r2SCAN predicts that an H atom (neighbours Ga at 1.64 Å (which has 3 O), Zn at 1.96 Å (3 O); nearest O at 2.82 and 2.84 Å) at an O vacancy holding one H (charge 0; as H on metal; the missing O was bonded to 2 Ga and 1 Zn; nearest metals Ga at 1.8 Å, Zn at 2.0 Å, Ga at 2.9 Å, Zn at 3.0 Å and Zn at 3.1 Å) in amorphous Ga-Zn oxide (Ga:Zn = 1:1) (remark: a learned potential made the glass; this form is never the stable one in HSE06) has a local s spin magnetization inside the PAW sphere of 0.005 electrons.
r2SCAN predicts that an O atom (neighbours Zn at 1.88 Å (which has 3 O), In at 2.13 Å (5 O), In at 2.26 Å (6 O), In at 2.41 Å (5 O); 2.52 Å from the defect) at an O vacancy (charge +1; the missing O was bonded to 2 In and 2 Zn; nearest metals Zn at 1.8 Å, In at 2.1 Å, Zn at 2.2 Å, In at 2.9 Å and Zn at 3.0 Å) in indium zinc oxide (amorphous, 1 In per 3 Zn) (remark: a learned potential made the glass; it may ionize in a larger cell; this form is never the stable one in HSE06) has a local s spin magnetization inside the PAW sphere of 0.006 electrons and a p contribution to the atom's net spin in its projector augmented-wave (PAW) sphere of 0.047 electrons.
LAK on r2SCAN geometries predicts that an O atom (neighbours Ga at 1.84 Å (which has 4 O), Zn at 1.88 Å (4 O), In at 2.16 Å (6 O); 2.37 Å from the defect) at interstitial H (charge 0; as H on metal; nearest metals Zn at 2.0 Å, Ga at 2.3 Å, Ga at 2.5 Å, Zn at 2.6 Å and Zn at 2.7 Å) in InGaZnO4 in the amorphous phase (remark: a learned potential made the glass; the structure isn't a minimum in HSE06; this form is never the stable one in HSE06) has a local s spin magnetization inside the PAW sphere of 0.004 electrons and a p contribution to the atom's net spin in its projector augmented-wave (PAW) sphere of 0.108 electrons.
LAK on r2SCAN geometries gives an O atom (neighbours In at 2.05 Å (which has 4 O), Zn at 2.10 Å (4 O), Zn at 2.11 Å (4 O), In at 2.19 Å (5 O); 2.87 Å from the defect) at an O vacancy (charge +1; the missing O was bonded to 4 In; nearest metals In at 2.1 Å, In at 2.3 Å, In at 2.4 Å, In at 2.4 Å and Zn at 3.3 Å) in amorphous In-Zn oxide (In:Zn = 1:1) (remark: a learned potential made the glass; it may ionize in a larger cell; this form is never the stable one in HSE06) a local s spin magnetization inside the PAW sphere of 0.004 electrons and a p contribution to the atom's net spin in its projector augmented-wave (PAW) sphere of 0.034 electrons.
LAK on r2SCAN geometries predicts that an In atom (neighbours O at 2.08, 2.14, 2.19, 2.21, 2.31 and 2.41 Å; nearest metal Zn at 2.99 Å; 4.99 Å from the defect) at an O vacancy (charge +1; the missing O was bonded to 2 In, 1 Ga and 1 Zn; nearest metals In at 1.9 Å, Zn at 2.2 Å, Ga at 2.3 Å, In at 2.8 Å and Zn at 3.7 Å) in amorphous In-Ga-Zn oxide (In:Ga:Zn = 2:1:3) (remark: a learned potential made the glass; this form is never the stable one in HSE06) has a local s spin magnetization inside the PAW sphere of 0.005 electrons, a p contribution to the atom's net spin in its projector augmented-wave (PAW) sphere of 0.003 electrons and a d spin density integrated over the atom's PAW sphere of 0.001 electrons.
r2SCAN gives an O atom (neighbours Zn at 1.86 Å (which has 3 O), Zn at 1.90 Å (4 O), Zn at 1.91 Å (4 O); 2.55 Å from the defect) at interstitial H (charge 0; as H on metal; nearest metals Zn at 1.7 Å, Zn at 2.8 Å, Ga at 3.2 Å, Ga at 3.3 Å and Ga at 3.4 Å) in gallium zinc oxide (amorphous, 2 Ga per 1 Zn) (remark: a learned potential made the glass; this form is never the stable one in HSE06) a local s spin magnetization inside the PAW sphere of 0.004 electrons and a p contribution to the atom's net spin in its projector augmented-wave (PAW) sphere of 0.181 electrons.
LAK on r2SCAN geometries predicts that an O atom (neighbours Ga at 1.88 Å (which has 4 O), Ga at 2.00 Å (5 O), Ga at 2.14 Å (6 O); 2.95 Å from the defect) at an O vacancy (charge +1; the missing O was bonded to 1 In and 1 Ga; nearest metals Ga at 1.9 Å, In at 1.9 Å, Ga at 2.7 Å, Zn at 3.0 Å and Ga at 3.6 Å) in amorphous indium gallium zinc oxide with an atomic ratio of In:Ga:Zn = 1:4:1 (remark: a learned potential made the glass; this form is never the stable one in HSE06) has a local s spin magnetization inside the PAW sphere of 0.004 electrons and a p contribution to the atom's net spin in its projector augmented-wave (PAW) sphere of 0.045 electrons.
r2SCAN gives an O atom (neighbours Ga at 1.85 Å (which has 4 O), Zn at 1.90 Å (4 O), Zn at 1.93 Å (3 O); 2.53 Å from the defect) with the most spin in its sphere at an O vacancy holding two H (charge +1; as two H on metals; the missing O was bonded to 1 In and 3 Zn; nearest metals Zn at 1.8 Å, Zn at 2.1 Å, In at 2.1 Å, Zn at 2.6 Å and Zn at 3.5 Å) in amorphous indium gallium zinc oxide with an atomic ratio of In:Ga:Zn = 1:1:2 (remark: a learned potential made the glass; this form is never the stable one in HSE06) a local s spin magnetization inside the PAW sphere of 0.004 electrons and a p contribution to the atom's net spin in its projector augmented-wave (PAW) sphere of 0.107 electrons.